Simulation summary

formula  space group  theory  net magnetic moment [μB per formula unit]
Ac$_3$Cu$_2$CmO$_8$  P4mm  r2SCAN+U  0.00